Simulation summary

r²SCAN run on Ag2 Cu1 Pd6 [C2/m] finished: σ_abs/V for a small spherical nanoparticle in water at λ = 400–700 nm = 18 μm²/μm³, σ_abs/V for a small spherical nanoparticle in water at λ = 700–1350 nm = 4.0 μm²/μm³